DFT results

With DFT (r2SCAN), we obtain for wurtzite-derived Zn2PN3 (remark: without LO-TO splitting) a maximum zone-center phonon frequency (no LO-TO splitting) of 991 cm^-1.

With r2SCAN+U, we obtain for Cr5O12 in Pbcn, no. 60 (remark: without LO-TO splitting) a maximum zone-center phonon frequency (no LO-TO splitting) of 1102 cm^-1.